{"compound": "Si(001)–SiO2 interface model 2", "system": "Si atom (bonded to 1 O at 1.69 Å and 3 Si at 2.36 to 2.42 Å; 2.8 Å from the defect's centre; 2.6 Å into the Si from the interface) at a regular Si-Si bond with added Cl (charge -1; 1.1 Å into the Si from the interface) in a stack", "method": "PBEsol ΔSCF on HSE06 geometries", "remark": "atoms' shifts narrowly missed their lab check; one small model of the interface; the passivant doesn't stay bonded at the defect; the frozen core made Si's shifts 12% too large in test molecules", "BE(Si 2p) − mean BE(Si 2p inside defect-free Si) [eV]": 0.57, "ΔE_init(Si 2p) relative to the mean binding energy inside the defect-free Si [eV]": 0.31, "screening contribution to the Si 2p binding-energy shift with respect to the average inside the silicon without the defect [eV]": 0.26}